Simulation summary

## alpha-Al2O3, Cd-for-Al substitution, charge +1, spin 1, about C3 symmetry, nucleus: O with 3 Al at 1.88 to 2.01 Å and 1 Cd at 2.15 Å, with the most spin, mean of 3 alike
r2SCAN on HSE06 geometries results
nuclear quadrupole coupling constant of ¹⁷O: -3.84 MHz
N↑ − N↓ in the atom's Voronoi cell: 0.249 electrons

## the reaction CH2CHCH2* → CH2CHCH* + H* on Ni-terminated δ-Ni2Si(100) (axes b < a < c) precovered with 11.5 Si per nm², 1.05 nm² cell
rev-vdW-DF2 results
remark: this method missed its lab check on clean surfaces' barriers; the surface itself rearranges; the barrier may be too high, as the path starts above the reactants' lowest state
activation energy from the adsorbed reactant: 1.45 eV